Q: What does r²SCAN+rVV10 give for a freestanding (-111)-oriented monoclinic ZrO2 (P21/c) thin film with a thickness of 5 cation layers (with 2 adsorbed H2O per face in a 44 Å² surface unit cell) (remark: this method missed its lab check)?
A: The surface energy per unit area (mean of both faces, relative to the crystal and free H2O at 0 K) is 0.32 J/m^2 and the E_ads per H2O on the clean slab (negative if exothermic) is -1.439 eV.

Task: estimate the LDA on r²SCAN+rVV10 geometries result for an isolated slab with 8 metal-atom layers built from bulk ferroelectric Pca21 Hf0.5Zr0.5O2 in the (110) orientation (polar axis along c, alternating Hf and Zr planes, 1 NH3 adsorbed per 37 Å² surface cell on each side) (remark: not checked against measurements).
Answer: surface energy per unit area (mean of both faces, relative to the crystal and free NH3 at 0 K) 1.05 J/m^2, energy with respect to the bulk monoclinic (P21/c) phase and isolated NH3 at 0 K 344.3 meV per cation, bulk energy of the parent phase with respect to monoclinic P21/c bulk 43.9 meV per cation and E_ads per NH3 on the clean slab (negative if exothermic) -1.696 eV

Task: estimate the one-shot HSE06 on r²SCAN+rVV10 orbitals and geometries result for an isolated slab with 6 metal-atom layers built from bulk ferroelectric Pca21 HfO2 in the (001) orientation (Ps along c, 1 × (OH⁻ on the + face, H⁺ on the − face) adsorbed per cell of area 26 Å²) (remark: not checked against measurements).
Answer: surface energy per unit area (mean of both faces, relative to the crystal and free H2O at 0 K) 1.28 J/m^2, energy with respect to the bulk monoclinic (P21/c) phase and isolated H2O at 0 K 421.2 meV per cation and bulk energy of the parent phase with respect to monoclinic P21/c bulk 71.9 meV per cation

Task: estimate the HSE06 on r²SCAN+rVV10 geometries result for a freestanding (001) film of orthorhombic TiO2 (brookite, space group Pbca) with a thickness of 3 cation layers (indexing cell: 9.2 × 5.4 × 5.1 Å, adsorbates: none) (remark: not checked against measurements; it may have no barrier to the lower form; only metastable).
Answer: surface energy per unit area (mean of both faces) 1.19 J/m^2 and absolute vacuum-level difference between the two surfaces 0.00 eV

Q: What does one-shot HSE06 on r²SCAN+rVV10 orbitals and geometries give for a free-standing (110) film of 10 cation layers cut from zinc blende (F-43m) AlN (indexed on a 4.4 × 4.4 × 4.4 Å cell, 2×2 cell, with 3 H2O taken up on each face per 54 Å² cell) (remark: the same calculation in r2SCAN+rVV10 missed its lab check)?
A: The surface energy per unit area (mean of both faces, relative to the crystal and free H2O at 0 K) is -0.40 J/m^2 and the E_ads per H2O on the clean slab (negative if exothermic) is -3.201 eV.

Q: What does LDA on r²SCAN+rVV10 geometries give for a free-standing (0001) film of 8 cation layers cut from layered hexagonal (P63/mmc) GaN (indexing cell: 3.3 × 3.3 × 4.7 Å, adsorbates: none) (remark: not checked against measurements)?
A: The surface energy per unit area (mean of both faces) is 0.53 J/m^2, the excess energy over wurtzite bulk (P63mc) is 565.0 meV per cation, the energy of the crystal that it was cut from relative to the bulk wurtzite (P63mc) phase is 486.9 meV per cation and the absolute vacuum-level difference between the two surfaces is 0.00 eV.

Task: estimate the r²SCAN on r²SCAN+rVV10 geometries result for an unsupported (11-20) slab of corundum-type α-Al2O3 (space group R-3c) containing 6 cation layers ((a, b, c) = (4.8, 4.8, 13.0) Å for indexing, 2:1 F-for-O exchange on both faces, 2 O replaced per face per 36 Å² cell) (remark: not checked against measurements).
Answer: surface energy per unit area (mean of both faces, relative to the crystal and free HF and H2O at 0 K) -0.10 J/m^2, energy relative to the bulk α (corundum, R-3c) phase and free HF and H2O at 0 K -18.2 meV per cation, substitution energy per O replaced with 2 F, relative to the clean slab, with HF as reactant and H2O as by-product (negative if exothermic) -2.650 eV and absolute vacuum-level difference between the two surfaces 0.00 eV

Task: estimate the RPBE//rev-vdW-DF2 result for tantalum trialuminide(112) surface (I4/mmm) (axes: 3.8 × 3.8 × 8.6 Å) (remark: not checked against measurements).
Answer: surface energy per unit area 1.49 J/m^2

Task: estimate the RPBE//rev-vdW-DF2 result for titanium disilicide(110) surface (Fddd) (outer planes as cut: Ti2/Si2/Si2/Ti2 at depths of 0.0/0.7/1.4/2.1 Å, axes: 4.8 × 8.3 × 8.5 Å) (remark: not checked against measurements).
Answer: surface energy per unit area (at mid-range chemical potentials) 2.37 J/m^2

Q: What does optB88-vdW//rev-vdW-DF2 give for dinickel silicide(001) surface (Pnma) (outer planes as cut: Ni/Si/Ni/Ni at depths of 0.0/0.4/1.0/1.7 Å, axes: 5.0 × 3.7 × 7.0 Å) (remark: not checked against measurements)?
A: The surface energy per unit area is 2.09 J/m^2.

In experiments on Al (Fm-3m), the mean surface energy is 1.14 J/m² (at 23-32% of melting temperature, possibly oxidized surface, void annealing).
Task: estimate the RPBE on rescaled PBEsol geometries result for the (501) surface of Al (Fm-3m) (unreconstructed, vicinal to (100)) (remark: not checked against measurements).
Answer: surface energy per unit area 0.92 J/m^2

Q: What does LDA on rescaled PBEsol geometries give for the (3 3 -2)-oriented surface of molybdenum (Im-3m) (unreconstructed (110) vicinal) (remark: not checked against measurements)?
A: The surface energy per unit area is 3.47 J/m^2.